{"formula": "Sc2ZrS5", "sg": "C2/m", "xc": "r2SCAN+D3", "average volume per atom [Å³/atom]": 22.0}
{"formula": "NbFeGe", "sg": "P-62m", "xc": "DFT (PBE)", "average volume per atom [Å³/atom]": 14.6}
{"formula": "Cs2NSe6", "sg": "P-1", "xc": "DFT (r2SCAN)", "average volume per atom [Å³/atom]": 36.5}
{"formula": "Ti2NiAl4Si2", "sg": "I4/mmm", "xc": "DFT (r2SCAN)", "average volume per atom [Å³/atom]": 15.2}
{"formula": "K2Be2O3", "sg": "P21/c", "xc": "DFT (r2SCAN)", "average volume per atom [Å³/atom]": 15.9}
{"formula": "MnNi4Pt", "sg": "Amm2", "xc": "DFT (r2SCAN)", "average volume per atom [Å³/atom]": 11.9}
{"formula": "Li2Cd2Se3", "sg": "P42/nmc", "xc": "DFT (r2SCAN)", "average volume per atom [Å³/atom]": 24.3}
{"formula": "Zr2GaB2", "sg": "P-6m2", "xc": "DFT (PBE)", "average volume per atom [Å³/atom]": 14.4}
{"formula": "CoFeO3(OH)", "sg": "C2/m", "xc": "r2SCAN+rVV10", "average volume per atom [Å³/atom]": 8.0}
{"formula": "CeV2O7", "sg": "Cmc21", "xc": "DFT (r2SCAN)", "average volume per atom [Å³/atom]": 12.0}
{"formula": "Nb2Mo2O11", "sg": "C2", "xc": "DFT (r2SCAN)", "average volume per atom [Å³/atom]": 14.1}
{"formula": "CsTaTe3", "sg": "P63mc", "xc": "DFT (r2SCAN)", "average volume per atom [Å³/atom]": 37.4}
{"formula": "Ca5Ge", "sg": "I4/mcm", "xc": "DFT (PBE)", "average volume per atom [Å³/atom]": 35.2}
{"formula": "NaLiBa2F6", "sg": "P-3m1", "xc": "DFT (r2SCAN)", "average volume per atom [Å³/atom]": 13.7}
{"formula": "Hf4In3", "sg": "P6/mmm", "xc": "DFT (PBE)", "average volume per atom [Å³/atom]": 21.9}
{"formula": "LiMg2MnO4", "sg": "C2/m", "xc": "DFT (PBE)", "average volume per atom [Å³/atom]": 9.2}